First-principles data

1. α-quartz SiO2 in P3_221, substitutional fluorine on the oxygen site adjacent to a silicon-site vacancy, charge -2, spin 1/2, about C1 symmetry, nucleus: O with 2 Si at 1.61 to 1.65 Å, 2.64 Å from the atom with the most spin: hybrid DFT (HSE06) (remark: HSE06, which gave the structure, may spread the hole too far) p contribution to the site's PAW-sphere spin magnetisation 0.011 electrons